Simulation summary

| Crystal | System | Theory | Remark | Electron affinity (EA) [eV] |
|---|---|---|---|---|
| ordered In0.5Ga0.5S | two-dimensional (2D) nanosheet, +1.5% biaxial strain in its plane | HSE06@PBE | doubtful | 4.31 |
| ordered Hf0.5Zr0.5SeTe | two-dimensional (2D) nanosheet, +1.5% biaxial strain in its plane | DFT (PBE) | - | 4.87 |
| GaTe | two-dimensional (2D) nanosheet | PBEsol+D3 | - | 3.61 |
| ordered MoSe0.5Te1.5 | two-dimensional (2D) nanosheet | DFT (PBEsol) | doubtful | 3.99 |
| SnO | sheet, -1% biaxial strain in its plane | DFT (LDA) | - | 3.27 |
| ordered In0.5Ga0.5Se | two-dimensional (2D) nanosheet, +1.6% uniaxial strain in its plane, at right angles to a shortest lattice vector | DFT (PBE) | doubtful | 4.51 |
| GeSb2SeTe3 | two-dimensional (2D) nanosheet | DFT (r2SCAN) | doubtful | 4.65 |
| CrSnTe3 | two-dimensional (2D) nanosheet | DFT (PBEsol) | - | 4.68 |